Computed values

With GGA-PBEsol, we obtain for Si₅Sn [I4̄m2, no. 119] a Voigt–Reuss–Hill shear modulus of 50.71 GPa, an aggregate Young's modulus Y (VRH) of 126.0 GPa, an elastic modulus C11 of 156.2 GPa, an elastic modulus C12 of 33.35 GPa and an elastic modulus C13 of 55.54 GPa. With SevenNet-l3i5 (machine-learned potential), we obtain for CoIO₆Sr [P312, no. 149] a Voigt–Reuss–Hill shear modulus of 35.42 GPa, an aggregate Young's modulus Y (VRH) of 89.63 GPa, an elastic modulus C11 of 128.9 GPa, an elastic modulus C12 of 44.17 GPa, an elastic modulus C13 of 34.06 GPa and an elastic modulus C33 of 97.48 GPa. Calculations on Cd2Sc2O5 [R3m] with GGA-PBEsol yield a Voigt–Reuss–Hill shear modulus of 31.17 GPa, an aggregate Young's modulus Y (VRH) of 87.07 GPa, an elastic modulus C11 of 196.5 GPa, an elastic modulus C12 of 132.7 GPa and an elastic modulus C13 of 92.19 GPa. With PET-OMat-S (machine-learned potential), we obtain for AuV₈ [I4/mmm, no. 139] a Voigt–Reuss–Hill shear modulus of 51.83 GPa, an aggregate Young's modulus Y (VRH) of 141.8 GPa, an elastic modulus C11 of 254.8 GPa, an elastic modulus C12 of 136.2 GPa, an elastic modulus C13 of 143.8 GPa and an elastic modulus C33 of 257.1 GPa.